Formula, Space group, System, Theory, Remark, Result
"Nb_Ti in Al₃Ti(110) (Al-terminated, site depth 1.3 Å)", -, -, rev-vdW-DF2, this method missed its lab check on pure metals, "substitution energy (Nb taken from solid Nb, Ti returned to solid Ti) -0.08 eV; segregation energy (from the like site 4.0 Å deep, negative if this site is favored) -0.02 eV"
"rock salt-type GaN:Li,Hf (4.17% Li, 8.33% Hf, relative to all cations)", -, "stress-free, one quasi-random Ga42Hf4Li2N48 cell", r2SCAN+rVV10, -, effective coordination number of Ga 5.8; mean bond length of Ga 2.108 Å; effective coordination number of Li 5.9; mean bond length of Li 2.230 Å; effective coordination number of Hf 5.9; mean bond length of Hf 2.163 Å
"hydroxylated rutile SnO2(110), with 4.7 terminal OH and 4.7 bridging OH per nm²", -, "reaction O-H* + O-GaEt2* → (O)2GaEt* + C2H6 (later ligand exchange; following O-H* + GaEt3 → O-GaEt2* + C2H6; the grafted Ga is bonded to one O and one OH of the surface), 1.29 nm² cell", HSE06-D3(BJ)//r2SCAN+rVV10, r2SCAN+rVV10 missed its lab check on barriers; a lower path may exist; other bonds change too; sensitive to the slab's thickness, activation barrier 1.32 eV; reverse barrier (from the adsorbed products) 0.73 eV
amorphous ternary oxide containing gallium and zinc in a mole ratio of 1 to 5, -, "O atom (neighbours Ga at 1.92 Å (which has 4 O), Zn at 1.93 Å (4 O), Zn at 2.10 Å (4 O), Zn at 2.13 Å (4 O)), defect-free, quenched sample 5, 1 eV broadening, energy scale calibrated to ZnO's measured peak", r2SCAN with half a core hole, such values missed their lab check; a learned potential made the glass, onset of the O K-edge absorption (where the cross-section reaches 0.25 Mb) 532.18 eV; centroid of the O K-edge absorption (over 528 to 548 eV) 538.83 eV; peak energy of the O K-edge absorption (1st of 2 peaks) 535.4 eV; peak energy of the O K-edge absorption (2nd of 2 peaks) 541.6 eV
amorphous InGaZnO_x (In/Ga/Zn molar ratio 2/3/1), -, "Ga atom (bonded to 4 O at 1.83 to 1.88 Å) (the highest in coupling of 5 such), defect-free, quenched sample 3", LAK on r2SCAN geometries, such values missed their lab check; a learned potential made the glass, quadrupole coupling C_Q of ⁷¹Ga 17.3 MHz
otherwise hydrogen-saturated 2×1 silicon (001) surface, -, "band of the antisymmetric Ge-H stretch of GeH3 bonded to Ge (2 modes per cell) at the reacting site after the step Ge2H6(g) → Ge2H5* + H* (at the two atoms of one dimer (bare Ge and bare Ge)), 2.4 nm² cell", rev-vdW-DF2, not checked against measurements; the product may have lower forms, "infrared intensity (per cell, field normal to the surface) 78 km/mol"
MoF₆ + HBr → MoBrF₅ + HF (gas-phase protonolysis), -, -, ωB97X-D3(BJ), -, H-F distance (new bond in the second product) 0.93 Å; H-F Mayer bond order (new bond in the second product) 0.97
gaseous In(Me-amd), -, "name: (N,N'-dimethylacetamidinato)indium", binary-encounter-Bethe (BEB) theory on G0W0 levels//ωB97X-D3(BJ), this method missed its lab check, peak total electron-impact ionization cross section 21.0 Å²
"surface reaction CHCHCHCCH_ads → CHCHCH_ads + CHC_ads on NiAl(100), Al termination", -, -, r2SCAN+rVV10//rev-vdW-DF2, not checked against measurements, reaction energy (each species adsorbed separately) -0.28 eV
amorphous ternary oxide containing indium and gallium in a mole ratio of 1 to 2, -, "Ga atom (bonded to 4 O; 3.54 Å from the defect) at an O vacancy with one H 2.7 Å away (charge -1; as H on metal; the missing O was bonded to 1 In and 2 Ga; the metals nearest to the vacant site are Ga at 0.8 Å, In at 2.3 Å, Ga at 2.8 Å, Ga at 3.2 Å and Ga at 3.5 Å)", r²SCAN, "such values missed their lab check; a learned potential made the glass; metals trap two of the electrons, and in HSE06 such forms are almost never as stable as charge +1", quadrupole coupling C_Q of ⁷¹Ga 26.9 MHz; field-gradient asymmetry η 0.61
amorphous In-Zn oxide (In:Zn = 1:3), -, "O atom (neighbours Zn at 1.90 Å (which has 4 O), Zn at 1.95 Å (4 O), Zn at 2.01 Å (4 O), In at 2.16 Å (5 O)), defect-free, quenched sample 7, 1 eV broadening, energy scale calibrated to ZnO's measured peak", r2SCAN with half a core hole, such values missed their lab check; a learned potential made the glass, onset of the O K-edge absorption (where the cross-section reaches 0.25 Mb) 531.99 eV; centroid of the O K-edge absorption (over 528 to 548 eV) 538.82 eV; peak energy of the O K-edge absorption (1st of 2 peaks) 537.3 eV; peak energy of the O K-edge absorption (2nd of 2 peaks) 543.5 eV
hydroxylated (0001) slab of hexagonal La₂O₃ (OH coverage: 10.0 nm⁻²), -, "C atom (in C9H24HfN3; bonded to 3 H and N; one of 3 alike) of the adsorbed product of the step O-H* + Hf(NEtMe)4 → O-Hf(NEtMe)3* + HNEtMe, coverage 0.83 per nm²", r2SCAN+rVV10, "one of several forms of this termination; the surface is metastable, as it has a lower form; the product may have lower forms", shortest bond length C-H 1.09 Å; longest bond length C-H 1.10 Å; bond length C-N 1.45 Å; height above the adsorbate-free surface's top heavy atom 2.6 Å
amorphous ternary oxide containing indium and gallium in a mole ratio of 1 to 1, -, "In atom (with a share of the trapped electrons; neighbours O at 2.08, 2.10, 2.15 and 2.20 Å; nearest metal In at 2.77 Å; 2.77 Å from the defect) at interstitial H (charge -1; as a hydroxyl; nearest metals Ga at 2.5 Å, In at 2.5 Å, In at 2.7 Å, In at 2.7 Å and In at 2.8 Å)", LAK ΔSCF on r2SCAN geometries, "not checked against measurements; a learned potential made the glass; it may ionize in a larger cell; metals trap two of the electrons, and in HSE06 such forms are almost never as stable as charge +1; includes a lasting rearrangement of the glass; without the cell's charged background, about 0.2 eV higher per unit of positive charge", core-level In 3d binding-energy shift (relative to its element's mean in the defect-free film) -0.40 eV
gaseous SiMe3(CF3), -, name: trimethyl(trifluoromethyl)silane, binary-encounter-Bethe (BEB) theory on G0W0 levels//ωB97X-D3(BJ), not checked against measurements, total electron-impact ionization cross section at 100 eV 16.9 Å²; total electron-impact ionization cross section at 200 eV 14.1 Å²; total electron-impact ionization cross section at 500 eV 8.60 Å²; total electron-impact ionization cross section at 1000 eV 5.31 Å²
bixbyite yttrium oxide, -, "(Ge_Y–Al_Y) defect complex, in its lowest form at each charge", HSE06, its two charges lie on unlike sites or axes; not checked against measurements, transition level above the valence band top at a hydrostatic volume change of -1.5% (+1/-1) 3.751 eV; transition level above the valence band top at a hydrostatic volume change of +1.5% (+1/-1) 3.530 eV; transition level above the valence band top at -2% biaxial strain in the (001) plane in the most favourable orientation (+1/-1) 3.806 eV; transition level above the valence band top at +2% biaxial strain in the (001) plane in the most favourable orientation (+1/-1) 3.467 eV; transition level above the valence band top at -1% strain under uniaxial stress along [110] in the most favourable orientation (+1/-1) 3.692 eV; transition level above the valence band top at +1% strain under uniaxial stress along [110] in the most favourable orientation (+1/-1) 3.614 eV
rhombohedral Bi2Te3, R-3m, interstitial Co, r2SCAN+rVV10, a lower state may be missing, "unpaired electrons (charge +2) 3; unpaired electrons (charge +1) 2; local moment on the Co atom (charge +2, in its PAW sphere) 2.14 μB; local moment on the Co atom (charge +1, in its PAW sphere) 1.81 μB"
pseudomorphic Cu on bare cubic TaN(100), -, -, r2SCAN+rVV10, "this method missed its lab check on wetting; includes a change of the substrate itself; a soft, vacancy-free slab, unlike the real crystal", energy per atom to add monolayer 3 from the unstrained bulk metal 0.30 eV
amorphous HfO₂ with a surface OH concentration of 6.7 per nm², -, "reaction O-AlMe2* + H2O → O-AlMe(OH)* + CH4 (co-reactant's ligand exchange; following O-H* + AlMe3 → O-AlMe2* + CH4; the grafted Al is bonded to one O and one OH of the surface), 1.19 nm² cell", ωB97M-V//r2SCAN+rVV10, r2SCAN+rVV10 missed its lab check on barriers; a higher saddle may lie on the way; one patch of a glass that a learned potential made; other bonds change too; the barrier may be largely the molecule's release from another site, reverse barrier (largest rise from a minimum to a saddle) 1.31 eV
amorphous In-Ga-Zn oxide (In:Ga:Zn = 1:3:6), -, "O atom (bonded to 2 In and 2 Zn; 2.70 Å from the defect) at interstitial H (charge -1; as H on metal; nearest metals Zn at 1.6 Å, Zn at 1.8 Å, Ga at 2.5 Å, Zn at 3.1 Å and In at 3.2 Å)", HSE06 on r2SCAN geometries, such values missed their lab check; a learned potential made the glass; usually not the lowest form at this charge, quadrupole coupling C_Q of ¹⁷O 3.91 MHz
tetragonal TiTaN₂, "I4₁/amd, No. 141", "F bound to the Ta vacancy, F next to 6 N and 2 Ta and 1 Ti, one Ti atom moved from its own site to a site of Ta, including the vacancy's formation, F taken from HF with release of H2, removed Ta referred to the pure element", PBEsol on rescaled r2SCAN geometries, "not checked against measurements; the real crystal is probably full of vacancies, unlike this ideal one", solution energy (without zero-point energy) 3.50 eV; solution energy (with zero-point energy from r2SCAN) 3.46 eV
SiHCl₃* scission to SiCl₃* + H* on Si-terminated PtSi (011) (axis convention b < a < c) precovered by 5.1 F nm⁻², -, 1.58 nm² cell, RPBE//rev-vdW-DF2, "the reactant is unbound in this method, so this means little", activation barrier from the adsorbed reactant 1.30 eV
elementary step CC(CF₃)O* + * → CF₃CO* + C* on Rh(100), -, -, rev-vdW-DF2, -, C-C distance in the transition state (breaking bond) 1.85 Å; magnitude of the transition state's imaginary frequency (rigid slab) 508 cm-1; net Bader charge on the adsorbate in the transition state -0.85 e; zero-point correction to the forward barrier -0.05 eV
pristine RuAl(110), -, "ordered monolayer of the sulfonic acid C6H6O3S (R-SO3H → RSO3* + ½ H2, R = phenyl), 3.19 molecules per nm², 2 per cell", rev-vdW-DF2, "this kind of calculation missed its lab check; r2SCAN+rVV10's magnetism here may be an artefact; such tilts were far too large; a ring has leant over, and binds through its carbons", mean tilt of the tails from the surface normal 47.5 degrees
HfZrO4, Pc, "Sc on Hf's site, polar orthorhombic phase, Hf and Zr in alternate (001) planes, charge +1, spin 1, about C1 symmetry, nucleus: Zr with 7 O at 2.10 to 2.24 Å, 2.16 Å from the atom with the most spin", DD-PBE0 on HSE06 geometries, "a lower, rearranged state exists", quadrupole coupling eQVzz/h of ⁹¹Zr 16.3 MHz; net spin on the atom (in its Voronoi cell) -0.014 electrons